With MACE-MPA-0 (machine-learned potential), we obtain for trigonal In₄Pd₆AgAu [P3m1] a formation energy of -0.39 eV/atom. Calculations on rhombohedral Cd₃PbS₃Te [R3m] with hybrid DFT (HSE06) (remark: doubtful: it includes the strain energy of another functional's geometry) yield a formation energy of -0.57 eV/atom.